Calculated properties

* K₂CuCoH₆, thin film exposing the (112̄0) face, film thickness ~11 Å, plane indexed on the ordered lattice, Br replacing the outermost H atoms: r²SCAN ionization potential 5.71 eV
* Bi₂SSe₂, neutral Se vacancy defect (6-fold site) in a sheet, 35-atom supercell: WC (remark: doubtful) ionization potential 5.61 eV
* CsThS₂F (P2₁/m), (0 1 0) face, d_slab = 10.4 Å: HSEsol ionization potential 4.97 eV
* Na5InS4 (P21/m), (001) surface, 15.6 Å film: HSE06 ionization potential 4.87 eV
* SrTlO2Br (P21/m), (010) surface, 4.4 Å film: HSE03 ionization potential 6.57 eV
* HBiSe₂O₆ (Cc), 2D slab, number of layers: 1: HSE06+D3 (remark: doubtful) ionization potential 6.99 eV
* alpha-LiN₃, (0 1 0) face, d_slab = 8.2 Å: PBEsol ionization potential 5.80 eV
* Zr₃TiSe₈ (R3̄m), 2D slab, 2-layer: rev-vdW-DF2 ionization potential 5.61 eV
* CsHS₂O₇ (P1̄), (0 1 0) face, d_slab = 7.6 Å: HISS+SOC ionization potential 9.79 eV
* BaCaBiBr (R3̄m), (101̄1) face, d_slab = 4.5 Å: PBEsol ionization potential 4.32 eV
* scrutinyite (PbO₂), (0 1 0) face, d_slab = 5.9 Å: HSE06 ionization potential 8.50 eV
* Zr₂Sn₃S₃Se₇ (Cm), 2D slab, number of layers: 1: r²SCAN (remark: doubtful) ionization potential 6.21 eV